DFT results

* cubic Sc2O3, Na in an interstitial position (Na_i), in the growth that favours it most, with chemical potentials relative to the elements of 0 eV for Na: r2SCAN with HSE06 band edges (remark: a lower state may be missing; not checked against measurements) formation energy with Fermi level at valence band top (charge +1) -1.87 eV, formation energy with Fermi level at valence band top (charge 0) 3.05 eV, formation energy with Fermi level in mid gap 0.98 eV
* H/Si(001)-(2×1), reaction SnCl4(g) + H* → SnCl3* + HCl(g) (exchange with a surface group; the two bonds swap partners) at a surface Ge atom next to Si, 2.36 nm² cell: rev-vdW-DF2//r2SCAN+rVV10 (remark: not checked against measurements) adsorption energy before reaction (negative if bound) -0.35 eV, reaction energy (from the separated reactants to the separated products) -0.61 eV, reaction energy (from the separated reactants to the adsorbed products, before desorption) -0.86 eV, desorption energy of the gaseous product 0.26 eV
* gas-phase reaction Hf(CH3)2Cp2 + Si(OH)(NH2)3 → Hf(OSi(NH2)3)(CH3)2Cp + CpH, second reactant: a molecular model of a silanol on nitride; surface modeled: silicon nitride: ωB97X-D3(BJ) activation entropy at 298 K and 1 bar (from separated reactants, singlet path) -195.3 J/(mol K), zero-point contribution to the activation enthalpy (from separated reactants, singlet path) -11.7 kJ/mol
* Y-substituted anatase TiO2 with 2 Y on the Ti sublattice and 1 vacancy on the O sublattice per 12 f.u., lowest arrangement found, stress-free, space group P1, the ideal anatase cell's axes a ≤ b: LDA (remark: the same calculation in PBEsol on the r2SCAN+rVV10 structure missed its lab check) optical permittivity along a 5.94, optical permittivity along b 5.45, optical permittivity along c 5.42
* H2O impurity (one molecule, intact or as two OH) in underdense amorphous InGaZnO4 (5.53 g/cm³), at a site beside a void where it rests at charge 0 as two hydroxyls, with O bonded to Ga at 1.97 Å, Zn at 2.01 Å, and O bonded to Ga at 1.90 Å, Ga at 1.91 Å, Fermi level at the conduction band minimum, against water vapour: HSE06 (relaxed in HSE06) (remark: a learned potential made the glass; not checked against measurements, and a related check on crystals missed; without dispersion; one site in one model; includes a lasting rearrangement of the glass) formation energy (charge 0) -0.84 eV
* C [Fd-3m, no. 227], B–Al defect pair (BC–AlC), in its lowest form at each charge: HSE06 (remark: a charge isn't stable at this strain) transition level above the valence band top at +2% biaxial strain in the (001) plane in the most favourable orientation (+1/0) -0.167 eV, transition level above the valence band top at -1% strain under uniaxial stress along [110] in the most favourable orientation (+1/0) -0.038 eV, transition level above the valence band top at +1% strain under uniaxial stress along [110] in the most favourable orientation (+1/0) -0.016 eV
* 4H-SiC [P63mc], Cl on C's site next to Si on C's site, 4H polytype, charge +1, Cs symmetry: r2SCAN (remark: the structure may be metastable in r2SCAN) mean distance from Si to 4 Si neighbours (for the defect's Si) 2.141 Å, net spin moment 0 μB
* CH2CCH2* → CH2CCH* + H* on Al/Ir-terminated IrAl(110): harmonic transition-state theory on r2SCAN+rVV10//rev-vdW-DF2 (remark: the same calculation in rev-vdW-DF2 missed its lab check on barriers) log10 of the forward rate constant in s⁻¹ (200 °C) 9.6, log10 of the forward rate constant in s⁻¹ (300 °C) 10.2, log10 of the forward rate constant in s⁻¹ (400 °C) 10.6, log10 of the backward rate constant in s⁻¹ (300 °C, per site at unit coverages) 0.4, log10 of the reaction probability per collision from the gas (300 °C) 0.0
* gas-phase conversion of SiH3N(CH3)2 to CH3N(CH3)SiH2SiCl3 via silylation by SiHCl3 with release of H2: ωB97M-V//ωB97X-D3(BJ) (remark: not checked against measurements) activation enthalpy at 298 K (from separated reactants, singlet path) 216.2 kJ/mol
* zinc blende BP, As atom occupying a B lattice site (AsB), neutral: PBEsol (partly with r2SCAN force constants) + T-matrix (remark: not checked against measurements; rough, as its electronic state depends on the k-points) resonant phonon-scattering frequency 3.3 THz
* CFClI + Br channel of gas-phase CFClBrI dissociation: B2GP-PLYP-D3(BJ)//ωB97X-D3(BJ) (remark: not checked against measurements) bond dissociation energy at 0 K 2.43 eV
* amorphous multicomponent oxide with In, Ga and Zn cations in a mole ratio of 2:1:1, O atom (bonded to 2 In and 1 Ga; 3.34 Å from the defect) at an O vacancy (charge 0; the missing O was bonded to 2 In and 1 Ga; nearest metals In at 1.6 Å, In at 1.8 Å, In at 2.7 Å, Ga at 2.8 Å and Ga at 3.4 Å): r2SCAN (remark: such values missed their lab check; a learned potential made the glass) quadrupole coupling C_Q of ¹⁷O 6.01 MHz, field-gradient asymmetry η 0.51
* fluorinated monoclinic ZrO2(001), with 7.5 bridging F per nm², after adsorbing 0.9 HF per nm², 1.07 nm² cell: r2SCAN+rVV10 mean Bader charge (added H bonded to 1 O) 0.63 e, mean H-O bond length (added H bonded to 1 O) 0.966 Å
* one Cu atom on substrate-free monolayer 1H-MoS2 with one vacant Mo site, at its deepest site: r2SCAN+rVV10 distance from the sheet's mid-plane 0.00 Å, Bader charge of Cu 0.72 e, Hirshfeld moment of Cu 0.64 μB, net spin moment 5 μB, shortest Cu-S distance 2.40 Å
* Mo(NH)(CO)2* → Mo(CO)2* + NH* on the Mo/N-terminated β-Mo2N(001) surface: optB88-vdW//rev-vdW-DF2 (remark: this method puts whole depositions too far uphill; the surface itself rearranges) reaction energy (each species adsorbed separately) -0.36 eV
* CuCl2(001) surface, reaction Cu(C2H5)* + Cl* → Cu vacancy + CuCl(C2H5)(g) at a top Cu atom (originally bonded to 4 Cl), 1.67 nm² cell: r2SCAN+rVV10 (remark: not checked against measurements; a lower magnetic state may exist; a state may be metastable; an electron also moves, which the equation doesn't show; its electronic state is in doubt) desorption energy of the etch product 3.48 eV
* oxidation of the Ge–H bond in the SiGe cluster model GeH(SiH3)F–H by H2O2 in aqueous solution, 3 further explicit waters, etchant at 1 mol/L, multistep oxidation: ωB97M-V/C-PCM//B3LYP-D4 (remark: this method missed its lab check; in ωB97M-V/SMD it lies below a neighboring minimum, so is no barrier from that side) Gibbs energy of the first transition state relative to the separated reactants (Ge-O forms and 2 H transfers, 25 °C) 72.5 kJ/mol
* gas-phase dissociative electron attachment e⁻ + VO(OMe) → V(OMe)⁻ + O: CCSD(T)//ωB97X-D3(BJ) (remark: not checked against measurements; some of this molecule's thresholds have a large triples correction) thermochemical threshold energy at 0 K 5.89 eV
* B2 RuAl [Pm-3m], vanadium (V, which isn't a vacancy) on Ru's site: RPBE (remark: not checked against measurements) isotropic principal value of the elastic dipole (positive if it expands the crystal) 2.8 eV
* amorphous multicomponent oxide with In, Ga and Zn cations in a mole ratio of 5:1:6, hydroxyl's H at interstitial H (charge -1; with two electrons trapped on metals): HSE06 on r2SCAN geometries (remark: such values missed their lab check, which had only other elements; a learned potential made the glass; most sites may ionize in a larger cell; some sites aren't minima in HSE06; most sites include a lasting rearrangement of the glass; most sites are probably less stable than at charge +1) size of the quadrupole coupling C_Q of ²H (mean over 16 sites) 0.242 MHz, size of the quadrupole coupling C_Q of ²H (lowest of 16 sites) 0.153 MHz, size of the quadrupole coupling C_Q of ²H (highest of 16 sites) 0.293 MHz, scatter (1σ) of the size of the quadrupole coupling C_Q of ²H (over 16 sites) 0.043 MHz, size of the quadrupole coupling C_Q of ²H (mean over the 4 sites where its O is bonded to 2 In and 1 Zn) 0.250 MHz, size of the quadrupole coupling C_Q of ²H (mean over the 5 sites where its O is bonded to 1 In and 1 Zn) 0.237 MHz
* Ru(0001) (clean surface), tetrakis(dimethylamido)hafnium adsorbed on a full inhibitor layer of bis(dimethylamino)dimethylsilane (bound by SiMe2(NMe2)2 → SiC6H17N2* + ½ H2; 1.9 per nm²), less one molecule per cell,, 1.57 nm² cell: r2SCAN+rVV10 (remark: not checked against measurements) molecular adsorption energy (negative if bound) -1.20 eV
* α-cristobalite SiO2(101) with a single-silanol density of 4.9 nm⁻², band of the Si-I stretch of I bonded to Si (mixed with the skeletal bend at SiH2 bonded to I and O; one mode per cell) at the reacting site after the step O-H* + SiH2I2 → O-SiH2I* + HI, 1.6 nm² cell: r2SCAN+rVV10 (remark: not checked against measurements; the product may have lower forms; less sure, as it couples to atoms that were held) infrared intensity (per cell, field normal to the surface) 3.5 km/mol
* S_Si in TaSi2(10-12) (Si termination, depth 1.9 Å): BEEF-vdW on rescaled rev-vdW-DF2 geometries (remark: the same calculation in rev-vdW-DF2 missed its lab check on pure metals) substitution energy (S taken from gaseous H2S minus H2, Si returned to solid Si) 0.47 eV, segregation energy (from the like site 4.2 Å deep, negative if this site is favored) -0.44 eV
* gas-phase dissociation RuCpH(CO)2⁺ → RuCp(CO)2⁺ + H: ωB97M-V//ωB97X-D3(BJ) (remark: not checked against measurements) dissociation energy at 0 K 2.21 eV